First-principles data

DFT (r2SCAN) predicts that tetragonal Y2Pd3CuGa4 in P-4m2, No. 115 has a DOS within ~0.4 eV of EF of 0.524 states/eV per atom.
DFT (r2SCAN) gives a nitrogen atom occupying an oxygen lattice site (3-fold site) in rhombohedral Mn5O8 in R-3m, No. 166 (1 in 16) a DOS within ~0.4 eV of EF of 0.267 states/eV per atom, a degree of spin polarisation around EF of 3.69 %, a net spin magnetisation per cell of 35.89 μ_B and a largest local magnetic moment (spin contribution) of 4.261 μ_B.
rev-vdW-DF2 predicts that orthorhombic Pt18Ge11As in Amm2, No. 38 has a DOS within ~0.4 eV of EF of 0.400 states/eV per atom.
DFT (r2SCAN) gives an aluminum atom occupying a nickel lattice site (site 5 of 5) in tetragonal VNi12Sb3 in P4/mmm, No. 123 (8.33% Al) a DOS within ~0.4 eV of EF of 0.734 states/eV per atom.
SCAN+rVV10 predicts that neutral phosphorus on the calcium site in tetragonal CaRh4P3 in P4/mmm, No. 123 (32-atom cell) has a DOS within ~0.4 eV of EF of 0.362 states/eV per atom.
DFT (PBEsol) gives a carbon atom occupying a boron lattice site in cubic neptunium dodecaboride (NpB12) in Fm-3m, No. 225 (2.08% C) (remark: doubtful) a DOS within ~0.4 eV of EF of 0.397 states/eV per atom, a net spin magnetisation per cell of 11.28 μ_B and a largest local magnetic moment (spin contribution) of 2.575 μ_B.
DFT-LDA gives a neutral tellurium self-interstitial in orthorhombic Sc7As2Te2 in Imm2, No. 44 (33-atom cell) (remark: doubtful: the average over energy may be far from the value at the Fermi level itself, and can even change the other way) a DOS within ~0.4 eV of EF of 0.933 states/eV per atom.
HISS predicts that neutral niobium on the gold site in tetragonal Ta3Nb2Au in P4/mmm, No. 123 (24-atom cell) has a DOS within ~0.4 eV of EF of 0.714 states/eV per atom.
r²SCAN+SOC predicts that a neutral Y-on-Rh antisite in Y5Rh2Pt in Fmmm (32-atom cell) has a DOS within ~0.4 eV of EF of 0.907 states/eV per atom.
HISS gives monoclinic Bi3AsSe2 in C2/c, No. 15 a DOS within ~0.4 eV of EF of 0.451 states/eV per atom.
DFT (r2SCAN) gives a bismuth atom occupying a germanium lattice site in cubic Sc4Ru7Ge6 in Im-3m, No. 229 (1 in 12) a DOS within ~0.4 eV of EF of 0.706 states/eV per atom.
DFT (PBEsol) gives a neutral copper self-interstitial in tetragonal Sr2Cu3Se2O2 in I4/mmm, No. 139 (36-atom cell) (remark: doubtful: a missing or small moment may come from starting with too little spin, or none) a DOS within ~0.4 eV of EF of 0.084 states/eV per atom.
HSE12s predicts that a substitutional bismuth atom (site 1 of 2) in 4H-silver (1 in 48) has a DOS within ~0.4 eV of EF of 0.232 states/eV per atom.
hybrid DFT (HSE06) predicts that a neutral Au vacancy (next to 2 Ag and 6 In) in Au2AgIn2 in Pmmn (30-atom cell) has a DOS within ~0.4 eV of EF of 0.302 states/eV per atom.
hybrid DFT (HSE06) gives tetragonal Ru4Al3B2 in P4/mmm, No. 123 a DOS within ~0.4 eV of EF of 0.152 states/eV per atom.
r²SCAN+SOC gives an indium atom occupying a gold lattice site in tetragonal BaAuSn3 in I4mm, No. 107 (1 in 5) a DOS within ~0.4 eV of EF of 0.317 states/eV per atom.